Simulation summary

transition-state theory on rev-vdW-DF2//r2SCAN+rVV10 (no better than guessing on published processes) predicts that the initial uptake of methoxo(methyl)bis(methylcyclopentadienyl)hafnium with no inhibitor on bare Cu(111) versus α-cristobalite SiO2(101) with 4.9 single silanols per nm² (precursor at 10 Pa) (remark: this method missed its lab check on sticking probabilities; first steps on ideal surfaces, not a film's selectivity; the limits are for a further step that takes 1 s or no time; this approach missed its lab check on selectivity; uptake on Cu(111) may be too high) has a lower limit of log10 of the uptake rate on Cu(111) over that on hydroxylated cristobalite (150 °C) of -10.2, a lower limit of log10 of the uptake rate on Cu(111) over that on hydroxylated cristobalite (250 °C) of -8.0, a lower limit of log10 of the uptake rate on Cu(111) over that on hydroxylated cristobalite (350 °C) of -6.5, a upper limit of log10 of the uptake rate on Cu(111) over that on hydroxylated cristobalite (150 °C) of -1.9, a upper limit of log10 of the uptake rate on Cu(111) over that on hydroxylated cristobalite (250 °C) of -1.3 and a upper limit of log10 of the uptake rate on Cu(111) over that on hydroxylated cristobalite (350 °C) of -0.8.